DFT results

## ScMn3Pt12 (space group P4/mmm)
r2SCAN results
magnitude of the spin contribution to the manganese magnetic moment in the presence of SOC: 4.06 μ_B
total spin magnetic moment with spin-orbit coupling: 13.30 μB per formula unit

## Sr$_3$Pd$_4$As$_4$ (space group Pmmm, #47)
r2SCAN results
minimum palladium–arsenic bond distance d$_{min}$: 2.45 Å
minimum strontium–palladium bond distance d$_{min}$: 3.24 Å
minimum strontium–arsenic bond distance d$_{min}$: 3.26 Å

## Rb$_2$HfBr$_4$Cl$_2$ (space group C2/m, #12)
r2SCAN+rVV10 results
dE_g/dP: -78.9 meV/GPa
calculated change in band gap per unit volumetric strain: 1.32 eV
calculated hydrostatic deformation potential of the lowest direct gap (dE/d ln V): 1.34 eV
modulus of hydrostatic compression: 16.7 GPa

## K$_2$CeTe$_3$O$_{12}$ (space group R-3m, #166)
r2SCAN results
5s orbital population per Te atom (occupied states): 0.7
centre of gravity of the occupied Te 5s states with respect to the top of the valence band: -9.59 eV
5p orbital population per Te atom (occupied states): 1.2
centre of gravity of the occupied Te 5p states with respect to the top of the valence band: -5.53 eV
2p orbital population per O atom (occupied states): 5.0
centre of gravity of the occupied O 2p states with respect to the top of the valence band: -2.18 eV